Computed values

C11H11ClFeSi (Cc, monoclinic) by r2SCAN+rVV10 => electron effective mass for density of states calculations 10 m_e, conduction-band effective DOS at 300 K 8.3e+20 cm^-3, energy separation between the two lowest conduction bands 0.00 eV, m*_DOS,h 33 m_e, effective density of states in the valence band at 300 K 4.6e+21 cm^-3, energy offset between the first and second valence bands 0.00 eV
LaVO4 (P4/nbm, tetragonal) by DFT (r2SCAN) => electron effective mass for density of states calculations 1.3 m_e, conduction-band effective DOS at 300 K 3.8e+19 cm^-3, energy separation between the two lowest conduction bands 0.09 eV, valence-band hole effective mass 2.9 m_e, m*_DOS,h 9.1 m_e, effective density of states in the valence band at 300 K 6.9e+20 cm^-3
BaTeO3 (Pnma, orthorhombic) by DFT (r2SCAN) => electron effective mass for density of states calculations 6.3 m_e, conduction-band effective DOS at 300 K 4e+20 cm^-3, energy separation between the two lowest conduction bands 0.00 eV, valence-band hole effective mass 1.5 m_e, m*_DOS,h 1.6 m_e, effective density of states in the valence band at 300 K 5e+19 cm^-3
CoPa2SnO8 (Cmmm, orthorhombic) by r2SCAN+U => electron effective mass for density of states calculations 13 m_e, conduction-band effective DOS at 300 K 1.1e+21 cm^-3, splitting between the lowest CB and the next like-spin CB 0.00 eV, valence-band hole effective mass 6.2 m_e, m*_DOS,h 8.5 m_e, effective density of states in the valence band at 300 K 6.2e+20 cm^-3